Calculated properties

PET-MAD-S 1.6 (machine-learned potential) predicts that rhombohedral MgPbSeTe (space group R3m) (constrained to the PbCdSeTe lattice) has a lowest zone-centre optic mode frequency (negative when imaginary) of 52.31 cm⁻¹. MEAM (force field) gives orthorhombic Fe2MnNi9 (space group Cmmm) a lowest zone-centre optic mode frequency (negative when imaginary) of 115.0 cm⁻¹. SevenNet-0 (machine-learned potential) gives monoclinic Ge3Si5V2W2 (space group Pm) a lowest zone-centre optic mode frequency (negative when imaginary) of 71.75 cm⁻¹. MACE-MPA-0 (machine-learned potential) gives tetragonal Ca2CuO4Sb (space group P4/mmm) a lowest zone-centre optic mode frequency (negative when imaginary) of -150.1 cm⁻¹. r²SCAN predicts that trigonal Bi2CaMg2 (space group P-3m1) (uniaxial strain ∥ [0001]: +1.5%) has a lowest zone-centre optic mode frequency (negative when imaginary) of 57.84 cm⁻¹. GGA-PBEsol gives trigonal GaInSb2 (space group P3m1) (uniaxially strained by -3% along [11-20], zero transverse strain) a lowest zone-centre optic mode frequency (negative when imaginary) of 26.09 cm⁻¹. SevenNet-0 (machine-learned potential) predicts that rhombohedral CCaGeO (space group R3m) (remark: doubtful: it relaxed to a cell whose proportions differ from the given one's by over 8%) has a lowest zone-centre optic mode frequency (negative when imaginary) of -167.8 cm⁻¹. PET-OMat-S (machine-learned potential) predicts that an isolated sheet of CdF2 (uniaxial strain ε_xx = +3.2%, x ∥ shortest lattice vector) has a lowest zone-centre optic mode frequency (negative when imaginary) of 223.4 cm⁻¹. rigid-ion Morse (force field) predicts that monoclinic O7Si2SnZn (space group C2) has a lowest zone-centre optic mode frequency (negative when imaginary) of 35.27 cm⁻¹. r2SCAN+rVV10 gives trigonal Ga2N3Y (space group P-3m1) a lowest zone-centre optic mode frequency (negative when imaginary) of -112.0 cm⁻¹. SevenNet-l3i5 (machine-learned potential) predicts that ZrW3Si8 (space group Cm) (remark: doubtful: it relaxed to a cell whose proportions differ from the given one's by over 8%) has a lowest zone-centre optic mode frequency (negative when imaginary) of 16.02 cm⁻¹. GGA-PBE predicts that In2GaAl3N6 (space group P3m1) has a lowest zone-centre optic mode frequency (negative when imaginary) of 57.32 cm⁻¹. Tersoff (force field) predicts that 2H-GeSi (ε_biax = +2.4% in the (11-20) plane) has a lowest zone-centre optic mode frequency (negative when imaginary) of 126.5 cm⁻¹. MACE-MPA-0 (machine-learned potential) gives cubic CaNbO3 a lowest zone-centre optic mode frequency (negative when imaginary) of -137.8 cm⁻¹. EAM (force field) predicts that trigonal AlCuNi (space group P3m1) (remark: doubtful: it relaxed to a cell whose proportions differ from the given one's by over 8%) has a lowest zone-centre optic mode frequency (negative when imaginary) of 83.71 cm⁻¹. LDA predicts that orthorhombic SiTi (space group Cmmm) (ε_biax = +3% in the (001) plane) has a lowest zone-centre optic mode frequency (negative when imaginary) of 139.0 cm⁻¹. PET-OMat-S+D3(BJ) (machine-learned potential) gives an isolated sheet of GaSe a lowest zone-centre optic mode frequency (negative when imaginary) of 50.58 cm⁻¹. Buckingham (force field) predicts that rutile O2Ti (ε_biax = -3% in the (001) plane) has a lowest zone-centre optic mode frequency (negative when imaginary) of 69.24 cm⁻¹. PET-OMat-S (machine-learned potential) predicts that orthorhombic O5TiW (space group Pmn2_1) has a lowest zone-centre optic mode frequency (negative when imaginary) of 29.64 cm⁻¹. PET-OMat-S (machine-learned potential) predicts that hexagonal AlHfN3Ti3 (space group P-6m2) has a lowest zone-centre optic mode frequency (negative when imaginary) of 49.45 cm⁻¹. MACE-MPA-0 (machine-learned potential) predicts that trigonal C2Hf5N4Ti (space group P-3m1) has a lowest zone-centre optic mode frequency (negative when imaginary) of 67.69 cm⁻¹. PET-MAD-S 1.6 (machine-learned potential) gives tetragonal CsF6Pb2Rb (space group P4/mmm) a lowest zone-centre optic mode frequency (negative when imaginary) of -64.71 cm⁻¹. MACE-MPA-0 (machine-learned potential) gives tetragonal InS (space group I4/mcm) a lowest zone-centre optic mode frequency (negative when imaginary) of -32.07 cm⁻¹. r²SCAN gives marcasite-type As2Ru (space group Pnnm) (P = 8 GPa) a lowest zone-centre optic mode frequency (negative when imaginary) of 138.7 cm⁻¹.